According to r2SCAN+rVV10, the band of the symmetric N-C stretch of CH3 bonded to N (4 modes per cell) at the reacting site after the step Ti(NMe2)4 → Ti(NMe2)3* + NMe2* on bare Ir(111) (1.0 nm² cell) (remark: not checked against measurements; the product may have lower forms) has an absolute IR intensity A per cell (E-field perpendicular to the surface) of 51 km/mol.
At the r2SCAN level, an O atom (bonded to 3 In and 1 Zn; 2.87 Å from the defect) at an O vacancy with one H 4.1 Å away (charge -1; as H on metal; the missing O was bonded to 2 In and 2 Zn; the metals nearest to the vacant site are Zn at 1.6 Å, In at 1.8 Å, In at 2.5 Å, In at 3.1 Å and Zn at 3.3 Å) in amorphous InZnO_x (In/Zn = 1/1) (remark: such values missed their lab check; a learned potential made the glass; metals trap two of the electrons, and in HSE06 such forms are almost never as stable as charge +1) shows a ¹⁷O quadrupolar coupling constant C_Q of -1.80 MHz and a quadrupole asymmetry parameter η of 0.45.
At the r2SCAN level, an O atom (bonded to 2 In and 1 Ga at 1.91 to 2.41 Å) in amorphous In-Ga-Zn-O (In:Ga:Zn = 2:1:3) (pristine, quenched model 5) (remark: such values missed their lab check; a learned potential made the glass) shows a ¹⁷O quadrupolar coupling constant C_Q of 5.77 MHz and a quadrupole asymmetry parameter η of 0.28.
According to HSE06 on r2SCAN geometries, an excess Ni atom in non-crystalline Y$_2$Si$_2$O$_7$ (E$_F$ at midgap) (remark: not checked against measurements; a learned potential made the glass) has a preferred charge state of 2 e.
According to r2SCAN, CuAl$_2$ (copper dialuminide) in I4/mcm, #140 (C16-type, [100] tensile loading, transverse and shear stresses relaxed) (remark: not checked against measurements) has an engineering strain at the peak of the tensile stress–strain curve of 11.2 %.
At the PBEsol on r2SCAN+rVV10 geometries level, a short-circuited Pt(001)/BaTiO$_3$(001)/Pt(001) capacitor with a tetragonal P4mm film (17 cation layers, BaO-terminated, -3% biaxial strain, fcc Pt strained to match the film, abrupt interfaces, single domain) (remark: not checked against measurements) shows a normal component of the electric field within the film (negative if directed against the polarisation) of 0.8 MV/cm.
According to r2SCAN+rVV10, the ligand transfer F* + Ga(CH3)3 → CH3* + GaF(CH3)2, which hands CH3 to a top Hf atom (originally bonded to 6 F) on (100)-oriented HfF$_4$ surface (1.52 nm² surface cell) has a q$_{Bader}$(Hf, reacting atom) at the TS of 2.81 e, a q$_{Bader}$(F, reacting atom) at the TS of -0.76 e, a q$_{Bader}$(Ga, reacting atom) at the TS of 1.44 e and a q$_{Bader}$(C, reacting atom) at the TS of -0.52 e.
At the transition-state theory with Eckart tunneling on ωB97M-V//ωB97X-D3(BJ) level, BBr$_2$F + HF → BBrF$_2$ + HBr (gas-phase protonolysis) (remark: this method missed its lab check on rates) shows a log10 of the fraction of collisions leading to reaction at 100 °C (high-pressure limit) of -9.9, a log10 of the fraction of collisions leading to reaction at 200 °C (high-pressure limit) of -8.6, a log10 of the fraction of collisions leading to reaction at 300 °C (high-pressure limit) of -7.8 and a log10 of the fraction of collisions leading to reaction at 400 °C (high-pressure limit) of -7.1.
At the PBEsol on HSE06 geometries level, Ag on Si's site in β-Si3N4 in P63/m (charge 0, spin 3/2, about Cs symmetry, nucleus: Si with 4 N at 1.71 to 1.74 Å, 4.13 Å from the atom with the most spin, mean of 2 alike) (remark: the isotropic part lacks core polarization) shows a ²⁹Si isotropic hyperfine coupling constant of 3.31 MHz and an anisotropic ²⁹Si hyperfine constant b (A∥ = a + 2b) of -0.46 MHz.
According to HSE06, C replacing O complexed with Nb replacing Hf in monoclinic hafnium(IV) oxide (charge -2, spin 1/2, on the O site with 4 Hf at a mean 2.20 Å, about C1 symmetry, nucleus: O with 2 Hf at 2.03 to 2.09 Å and 1 Nb at 2.10 Å, 2.1 Å from the atom with the most spin) has a ¹⁷O isotropic hyperfine coupling constant of 3.68 MHz, an electron–nuclear dipolar coupling constant T for ¹⁷O (A∥ = A$_{iso}$ + 2T) of -3.09 MHz, an integrated spin magnetization in the atom's Voronoi volume of 0.038 electrons and a p-orbital spin population in the atom's PAW sphere of 0.005 electrons.
According to r2SCAN+rVV10, the reaction NH3 → NH2* + H* (dissociative adsorption) on Pt(111) clean surface (1.07 nm² surface cell) (remark: not checked against measurements; its electronic state is in doubt) has a reactant adsorption energy (negative if bound) of -1.31 eV, an E$_{rxn}$ (product vs. separated reactants) of -0.08 eV and an energy of the product at the best site found, relative to the separated reactants of -0.75 eV.
At the HSE06 level, V_O near the m-ZrO$_2$(001)/a-SiO$_2$ interface (5.9 Å into the monoclinic ZrO$_2$ layer from interface 2, 3-fold coordinated by Zr) (remark: one site in one model; this method missed its lab check) shows an optical charge-transition level (-1 → 0) above E$_V$ of m-ZrO$_2$ of 4.20 eV, a Franck-Condon shift in the final state of the -1 → 0 charge transition of 0.86 eV and a total mass-weighted displacement, 0/-1 of 2.2 amu^½ Å.
At the one-shot HSE06 on r2SCAN+rVV10 orbitals and geometries level, an antipolar o-Hf$_{0.5}$Zr$_{0.5}$O$_2$ (100) film (Pbca, freestanding, 6 cation layers thick) (indices based on a 10.0 × 5.2 × 5.1 Å unit cell, alternating Hf/Zr layers, 1 extra O (peroxo) per 27 Å² on each side) (remark: not checked against measurements) shows a surface energy per unit area (mean of both faces, relative to the crystal and free O2 at 0 K) of 2.0 J/m^2, an energy with respect to the bulk monoclinic (P21/c) phase and isolated O$_2$ at 0 K of 608.1 meV per cation and an energy of the parent bulk crystal relative to the bulk monoclinic (P21/c) phase of 54.8 meV per cation.
According to HISS + transition-state theory with r2SCAN prefactors, oxygen vacancy in amorphous In–Ga–Zn–O (In:Ga:Zn = 1:2:1) (simulation cell of 171 atoms, sample ID 3) (remark: a learned potential made the glass; not checked against measurements; corrected for the glass's own relaxation) has an activation energy for defect diffusion (charge +2, 100–400 °C) of 1.45 eV and a log10 of the diffusion pre-exponential factor D$_0$ in cm²/s, charge state +2, 100 to 400 °C of -3.2.
At the r2SCAN level, WC (tungsten monocarbide) in P-6m2, #187 (WC prototype, relaxed (0001)[1-100] shear at fixed hydrostatic pressure P = 8 GPa, stress and strain referenced to the unsheared crystal at P) shows an enthalpy per atom relative to the unsheared state at a shear strain of 1.4% of 2.1 meV/atom, an enthalpy per atom relative to the unsheared state at a shear strain of 3.5% of 13.1 meV/atom, an enthalpy per atom relative to the unsheared state at a shear strain of 7% of 51.6 meV/atom, an enthalpy per atom relative to the unsheared state at a shear strain of 10.5% of 113.2 meV/atom, an enthalpy per atom relative to the unsheared state at a shear strain of 12.2% of 150.9 meV/atom and an enthalpy per atom relative to the unsheared state at a shear strain of 14% of 192.3 meV/atom.
At the HSE06 level, O interstitial near the interfaces of Hf$_{0.5}$Zr$_{0.5}$O$_2$ on SiO$_2$ on Si(001) (0.7 Å into the amorphous SiO2 from interface 2, the first interface of SiO2 with Hf0.5Zr0.5O2, bonded to 1 Hf + 2 Zr at charge 0, bonded to 1 Hf + 2 Si at charge -2) (remark: one site in one model; a metastable level; the defect moves or rebonds away from this site; its depth differs with its charge; this method missed its lab check; includes rebonding) shows a total mass-weighted displacement, 0/-1 of 17.8 amu^½ Å.
At the r2SCAN-D4//ωB97X-D3(BJ) level, the gas-phase dissociative electron attachment e⁻ + Si(GeH3)(NMe2)3 → Si(GeH3)(NMe2)2 + NMe2⁻ (remark: not checked against measurements) shows a thermochemical threshold at 0 K of 3.19 eV.
According to ωB97M-V//ωB97X-D3(BJ), the reaction Ta(CH$_3$)$_3$Cl$_2$(g) + SiH$_3$N(CH$_3$)$_2$(g) → Ta(N(CH$_3$)$_2$)(CH$_3$)$_2$Cl$_2$(g) + SiH$_3$CH$_3$(g) (ligand exchange) (remark: not checked against measurements) has a heat of reaction ΔH at 298 K of -73.5 kJ/mol, a Gibbs free energy change for the reaction at 100 °C and 1 bar of -68.4 kJ/mol, a Gibbs free energy change for the reaction at 200 °C and 1 bar of -66.9 kJ/mol, a Gibbs free energy change for the reaction at 300 °C and 1 bar of -65.3 kJ/mol and a Gibbs free energy change for the reaction at 400 °C and 1 bar of -63.6 kJ/mol.
According to PBEsol, RhAl (rhodium aluminide) in Pm-3m, #221 ([111] tensile deformation with full transverse and shear relaxation) has a σ$_{true}$ at 1% tensile strain of 2.89 GPa, a σ$_{true}$ at 2.5% tensile strain of 6.68 GPa, a σ$_{true}$ at 5% tensile strain of 11.6 GPa, a σ$_{true}$ at 7.5% tensile strain of 15.3 GPa, a σ$_{true}$ at 10% tensile strain of 18.1 GPa and a σ$_{true}$ at 12.5% tensile strain of 20.0 GPa.
According to ωB97M-V/SMD//B3LYP-D4, the second transition state in the aqueous cleavage of the Si-O bond of Si(OH)2-O in the ring Si(OH)2O(SiH2O)2 (a cluster model of strained SiO2) by two HF (3 further explicit waters, etchant at 1 mol/L, its parts already together, associative path; at this point: Si-O breaks and 3 H transfers) has a Si-O Wiberg bond order (bond to the leaving group) of 0.38, an IAO net charge q(Si) of the central atom of 1.93 e and an intrinsic atomic orbital (IAO) charge of the departing oxygen of -0.92 e.
At the RPBE-D3//r2SCAN+rVV10 level, amorphous Al$_2$O$_3$ with 7.2 F per nm², with adsorbed W(CO)$_6$ (molecular adsorption, coverage 0.90 nm⁻²) (remark: not checked against measurements; one small patch, and a learned potential made the glass; the surface is metastable, as it has a lower form) shows a binding energy to the surface (negative if bound) of -0.73 eV.
According to rev-vdW-DF2, the surface reaction CH$_2$C_ads → CH$_2$_ads + C$_{ads}$ on Si-terminated MoSi$_2$(112) in the tetragonal phase (remark: the saddle has no imaginary mode on a rigid slab) has a d(C–C) at the saddle point for the bond being cleaved of 2.53 Å, a q$_{ads}$(TS), net Bader charge of -2.82 e and a change in forward activation energy on including zero-point energy of -0.08 eV.
At the r2SCAN on r2SCAN+rVV10 geometries level, a Cl atom (bonded to Ti, and to Ta of the surface; one of 4 alike) of intact adsorbed TiCl4 on bare cubic TaN(100), distorted (coverage 0.65 per nm²) (remark: the thin slab distorts; the surface is metastable, as it has a lower form) shows a ground-state Bader charge of Cl of -0.68 e, an atoms-in-molecules (AIM) charge on Cl with the core vacancy present and its charge counted of -0.04 e, a number of electrons gained by the adsorbate on core-hole formation from Bader analysis, which overestimates the charge transfer of 0.56 and an initial-state Cl 2p3/2 CLS range over like atoms (max − min) of 0.23 eV.
According to LAK on r2SCAN geometries, a Zn atom (bonded to 4 O; 2.43 Å from the defect) at interstitial H (charge -1; as a hydroxyl; nearest metals Zn at 2.4 Å, Zn at 2.7 Å, Zn at 2.7 Å, In at 2.8 Å and In at 2.9 Å) in amorphous InZnO_x (In/Zn = 1/3) (remark: such values missed their lab check; a learned potential made the glass; it may ionize in a larger cell; metals trap two of the electrons, and in HSE06 such forms are almost never as stable as charge +1; includes a lasting rearrangement of the glass; the sign means little, as η is near 1) has a C_Q (e²qQ/h) of ⁶⁷Zn of -20.1 MHz.
According to LAK ΔSCF on r2SCAN geometries, a Zn atom (neighbours O at 1.94, 1.96, 1.99 and 2.07 Å; nearest metal Zn at 2.76 Å; 2.83 Å from the defect) at interstitial H (charge +1; as a hydroxyl; nearest metals In at 2.5 Å, Zn at 2.5 Å, Zn at 2.6 Å, Zn at 2.8 Å and Zn at 2.8 Å) in amorphous InZnO_x (In/Zn = 1/5) (remark: not checked against measurements; a learned potential made the glass; includes a lasting rearrangement of the glass; without the cell's charged background, about 0.2 eV higher per unit of positive charge) has a Zn 2p core-level binding energy shift relative to the Zn average in the defect-free film of 0.03 eV.
According to harmonic transition-state theory on RPBE//rev-vdW-DF2, the reaction Mo(PhEt)2* → Mo(PhEt)* + PhEt* on Mo(321) precovered with 7.8 H per nm² (1.67 nm² cell, PhEt: ethylbenzene) (remark: any barrier to entering the layer is left out; DFT didn't follow the whole path; may be too fast, as any rise to the separated fragments isn't counted) has a log10(reaction probability per collision from the gas) at 300 °C, site blocking by the layer ignored of 0.0.
At the HSE06 on r2SCAN+rVV10 geometries level, polar orthorhombic (Pca21) Hf0.5Zr0.5O2 with Al on 6.25% of the cation sites and compensating vacancies on 1.56% of the O sites (clamped to the polar phase's (001) plane at +1% biaxial strain, in its own lowest orientation, one quasi-random Hf15Zr15Al2O63 cell) (remark: not checked against measurements) shows an offset of the highest occupied level from that of the polar Pca2_1 film, aligned at the anions of -0.01 eV and a CBO with respect to the polar Pca21 film, aligned at the anions of 0.02 eV.
According to HSE06, interstitial H near the HfO$_2$/GaN(0001) interface (interface 1: Ga-face GaN(0001)/HfO$_2$, 2.5 Å into GaN, coordination: 1 N (q = +1), 3 Ga (q = -1)) (remark: one site in one model; this method missed its lab check) has a +1/-1 trap level above the GaN valence band edge of 2.85 eV, an E$_c$ − E(+1/-1), GaN of 0.36 eV, a (+1/-1) charge transition level above the VBM of amorphous HfO$_2$ of 3.92 eV and a separation between the amorphous HfO$_2$ conduction-band edge and the +1/-1 trap level, E$_C$ − E$_t$ of 1.63 eV.
According to r2SCAN, an In atom (bonded to 5 O at 2.11 to 2.19 Å) in amorphous In-Ga-Zn-O (In:Ga:Zn = 5:1:6) (pristine, quenched model 5) (remark: such values missed their lab check, which had only other elements; a learned potential made the glass) has a C_Q(¹¹⁵In) of 184 MHz and a quadrupole asymmetry parameter η of 0.34.
At the RPBE//rev-vdW-DF2 level, the reaction CHNH* → CNH* + H* on Al-terminated Ni2Al3(10-11) shows a transition-state energy relative to the adsorbed reactant of 2.07 eV.
At the harmonic transition-state theory on RPBE//rev-vdW-DF2 level, *SiFN(CH$_3$)$_2$ decomposition to *N(CH$_3$)$_2$ + *SiF over the Ni/Si-terminated (010) facet of NiSi (lattice constants b < a < c) shows a log10 of the forward rate constant in s⁻¹ at 200 °C of 11.3, a log10 of the forward rate constant in s⁻¹ at 300 °C of 11.7, a log10 of the forward rate constant in s⁻¹ at 400 °C of 11.9 and a 300 °C reverse rate constant per site at unit coverages, log10(k/s⁻¹) of 12.3.
According to HSE06 on r2SCAN geometries, cubic SrTiO3 (Pm-3m) with Mo on 12.5% of the Ti sites (2.1×10²¹ cm⁻³) (periodic array of neutral dopants, at the undoped r2SCAN lattice, no spin-orbit coupling) (remark: not checked against measurements; unreliable, as the coarse k-mesh may polarize the carriers falsely; its carriers are neither clearly free nor bound) has a difference in valence band edge energy between spin channels (minority minus majority) of 0.011 eV.